Computed values

* BaNiOSe (Cmcm, #63), -0.5% [100] uniaxial strain: GGA-PBE a-axis length 4.084 Å, lattice parameter b 12.87 Å, lattice parameter c 6.231 Å, mass density 5.900 g/cc, avg. NN distance r<sub>NN</sub> 2.283 Å, minimum first-shell coordination distance d<sub>min</sub> of Se 2.346 Å
* W<sub>2</sub>MoSi<sub>6</sub> (C222, #21), +0.8% [100] uniaxial strain: GGA-PBE a-axis length 4.653 Å, lattice parameter b 7.999 Å, lattice parameter c 6.621 Å, mass density 8.518 g/cc, avg. NN distance r<sub>NN</sub> 2.574 Å, minimum first-shell coordination distance d<sub>min</sub> of Si 2.567 Å